Calculated properties

crystal, space group, functional, remark, mixing enthalpy with respect to P4322 Cd2TiO4 and P4322 Cd2ZrO4 [meV atom⁻¹]
Cd8ZrTi3O16, P2, vdW-DF-cx, doubtful: it includes the strain energy of another functional's geometry, 3.439